First-principles data

Formula, Symmetry, Case, Method, Remark, Total EPC strength λ, Electron mean free path at 300 K [nm]
Zn₄AuPtLa₂, Amm2, -, r2SCAN, -, 0.588, 3.777
TaNbB4, Pmmm, 1 + 1 superlattice, PBEsol, -, 0.762, 7.026
Li2PdSb, F-43m, -, PBEsol, -, 0.411, 9.261
InLaGe, C2/m, -, r2SCAN, -, 0.394, 7.028
C54-titanium disilicide, -, -, PBEsol, -, 0.268, 12.54
WVCN, P3m1, under uniaxial strain of -0.8% in the [112̄0] direction, PBEsol, doubtful, 0.117, 16.55
V2MoAl, Ama2, -, r2SCAN, doubtful, 1.200, 1.031
MoZr₃, Cmmm, lattice fixed to that of Ta₃Mo, r2SCAN, -, 1.041, 2.465